Calculated properties

| compound | symmetry | system | method | remark | result |
|---|---|---|---|---|---|
| Cd6MgTe7 | Cm, monoclinic | Sb substituting for Cd (site 3 of 3), site fraction 1/12 | DFT (PBEsol) | doubtful: it relaxed to a cell whose proportions differ from the given one's by over 8% | ΔE_sub 2.16 eV |
| LaBa8 | I4/mmm, tetragonal | neutral missing Ba atom (next to 10 Ba and 2 La), 27-atom simulation cell | HISS | - | density of states within about 0.4 eV of the Fermi energy 1.443 states/eV per atom |
| 6H-FeBaO3 | P63/mmc, hexagonal | Cl substituting for O (site 2 of 2), site fraction 1/18 | r2SCAN meta-GGA | - | lattice constant a 5.694 Å; unit cell dimension c 13.88 Å; ⟨d⟩ from the doped site to its 2 NNs 2.335 Å; lattice volume change on a per-atom basis 4.425 % |
| scheelite LuNbO4 | I41/a | (001) surface, 10.7 Å film | HSE06 hybrid DFT | - | mean nearest-neighbour distance 1.916 Å; film thickness measured between the outermost atomic centers 9.983 Å; minimum nearest-neighbour distance 1.820 Å |